Simulation summary

Crystal & Symmetry & Theory & Result \\
\hline
Cd$_2$Mg$_3$ZnS$_6$ & P1 & PBEsol & calculated density 3.398 g cm⁻³; average distance from each atom to its closest neighbor 2.404 Å; unit-cell parameter a 6.922 Å; cell length b 6.923 Å; c 6.927 Å; ⟨d⟩ from the S site to its 4 NNs 2.451 Å \\
AlGa$_3$SiO$_8$ & Cm & r2SCAN & calculated density 4.933 g cm⁻³; average distance from each atom to its closest neighbor 1.814 Å; unit-cell parameter a 12.13 Å; cell length b 2.913 Å; c 9.247 Å; β (conventional cell) 126.1 ° \\
GaAl$_5$N$_3$As$_3$ & P3m1 & r2SCAN & calculated density 4.080 g cm⁻³; average distance from each atom to its closest neighbor 2.060 Å; unit-cell parameter a 3.534 Å; c 17.74 Å; ⟨d⟩ from the N site to its 4 NNs 2.046 Å \\
BaMgC$_4$ & Cmmm & r2SCAN & calculated density 2.952 g cm⁻³; average distance from each atom to its closest neighbor 1.691 Å; unit-cell parameter a 5.695 Å; cell length b 7.162 Å; c 5.783 Å; ⟨d⟩ from the Ba site to its 10 NNs 2.940 Å \\